Computed values

SbTe<sub>2</sub> (P-3m1), (11-21) surface plane | r2SCAN+rVV10 | γ<sub>surf</sub>: 0.27 J/m²
Sc<sub>5</sub>P<sub>4</sub>Se (I4/m) | r2SCAN meta-GGA | density ρ: 3.72 g cm⁻³ | energy relative to competing phases: 4 meV atom⁻¹ | cohesive energy: 5.40 eV per atom | DOS at E<sub>F</sub>: 0.20 per eV per atom